Computed values

PBEsol gives the (11-20) facet of Cs5CuSb2 (cesium copper antimonide) [R-3m] (15.9 Å slab) an IP of 2.15 eV. r2SCAN+D3(BJ) predicts that the (010) K2PdF3Br surface [Amm2] (19.8 Å slab) has an IP of 5.04 eV. PBEsol gives the (010) surface of Ge2Sb2SeTe4 [Cm] (5.9 Å film) an IP of 4.46 eV. rVV10 predicts that a 2D slab of GeAsSe [C2/m] (1 monolayer) has an IP of 4.83 eV. HISS gives a 2D slab of HfSn4SSe9 (remark: doubtful) an IP of 6.77 eV. LDA predicts that the (10-10) surface of KCrS2 [P-3m1] (12.4 Å film) has an IP of 3.76 eV. HSE06+D3 gives a 2D slab of PdP2S6 [C2] (2-layer-thick film) an IP of 6.74 eV. HISS gives the (11-20) surface of Ga4BP5 [R3m] (7.4 Å film) an IP of 6.07 eV.